Calculations on PtGe2Te2I4 (P-3m1, trigonal) with rev-vdW-DF2 yield a net magnetic moment of 0.0 μB per atom.
Calculations on Ac2Pd6Si (R-3m, rhombohedral) with DFT (r2SCAN) yield a shear modulus of 23 GPa and a Young's modulus of 65 GPa.
Calculations on the (010) surface of Ti3AlGeSi4 (Cmcm) with DFT (r2SCAN) yield a surface energy of 1.6 J/m².
Calculations on Co16Al15B (C2/m, monoclinic) with DFT (r2SCAN) yield a largest atomic moment of 0.62 μB, a magnetisation of 0.00 T and a size of the spin polarisation at Fermi level of 0.00 %.
Calculations on the (11-20) facet of Y4Ni17Ru3 (P-62m, hexagonal) with DFT (r2SCAN) yield a surface energy of 2.1 J/m².
Calculations on Cs4KAu3Cl2 (P4mm, tetragonal) with r2SCAN+rVV10 yield a net magnetic moment of 0.0 μB per atom.
Calculations on the (100) facet of γ-CuI (F-43m, cubic) with r2SCAN+rVV10 yield an ionization potential of 5.2 eV. In experiments on CuI (F-43m), the ionisation energy is 6 eV (photoemission threshold).
Calculations on HfSb (Cmcm, orthorhombic) with DFT (r2SCAN) yield a shear modulus of 64 GPa and a Young's modulus of 159 GPa.
With DFT (r2SCAN), we obtain for InAl2Sb3 (Cmc21, orthorhombic) a formation energy of -0.3 eV per atom.
With r2SCAN+U, we obtain for the (101) facet of CsCuMo3O10 (Pnma, orthorhombic) (on: cation) an adsorption energy of CO on a metal or metalloid ion of -1.26 eV, an adsorption energy of H2O on a metal or metalloid ion of -0.92 eV and an adsorption energy of CO on a metal or metalloid ion less that of H2O of -0.34 eV.
With DFT (r2SCAN), we obtain for Ba3GaN3 (Cmcm, orthorhombic) a volume of 22 Å³ per atom.
Calculations on MgScInS4 (P2/c, monoclinic) with r2SCAN+rVV10 yield a density of 3.38 g/cm³, an energy above competing phases of 19 meV/atom and a cohesive energy of 4.53 eV/atom.
Calculations on HfZrN2IBr (P2, monoclinic) with DFT (r2SCAN) yield a bulk modulus of 29 GPa.
Calculations on Y3Ga3Ti2O12 (Ia-3d) with DFT (r2SCAN) (remark: the magnetic order is undecided) yield a net magnetic moment of 0.0 μB per atom.
With hybrid DFT (HSE06), we obtain for Li2MgB4C4 (P2/c) a calculated least direct gap of 1.96 eV.
Calculations on Hf3Sn2S8 (Pbam, orthorhombic) with a learned potential, on slabs that it relaxed and DFT didn't yield a mean surface energy of the equilibrium shape, from slabs that a learned potential relaxed and DFT didn't of 0.27 J/m², a share of the equilibrium shape on its main form of face, from slabs that a learned potential relaxed and DFT didn't of 55 %, a flatness of the equilibrium shape, from slabs that a learned potential relaxed and DFT didn't of 1.09, an elongation of the equilibrium shape, from slabs that a learned potential relaxed and DFT didn't of 3.5 and a sphericity of the equilibrium shape, from slabs that a learned potential relaxed and DFT didn't of 0.76.